{"formula": "Au", "sg": "Im-3m", "xc": "revTPSS", "density of states at the Fermi level [states/eV per atom]": 0.283, "mean Fermi velocity [10⁵ m/s]": 14.17, "elastic constant C11 [GPa]": 166.7, "elastic constant C12 [GPa]": 175.4, "elastic constant C44 [GPa]": 80.07}
{"formula": "Ge2Ga2Te5", "sg": "P-3m1", "case": "at 2 GPa", "xc": "r2SCAN", "density of states at the Fermi level [states/eV per atom]": 0.324}